Simulation summary

K2MnV2O7 in P-421m, (001) surface; r2SCAN+U; E_surf: 0.3 J m-2
tetragonal vanadium disulfide in No. 119, (001) surface plane; r2SCAN+rVV10; E_surf: 0.4 J m-2
tetragonal Hf3SiO8 in No. 121, (100) surface plane; r²SCAN; E_surf: 1.5 J m-2
orthorhombic TiCo2Si in No. 62, (210) surface plane; r²SCAN; E_surf: 2.0 J m-2
Co2TiGe in Fm-3m, (211) surface; r²SCAN; E_surf: 2.5 J m-2
rhombohedral Be4CaSiP2 in No. 166, (10-14) surface plane; r²SCAN; E_surf: 0.6 J m-2
tetragonal CuNi4Co3 in No. 123, (104) surface plane; r²SCAN; E_surf: 2.2 J m-2
tetragonal AgNaF4 in No. 140, (102) surface plane; r²SCAN; E_surf: 0.4 J m-2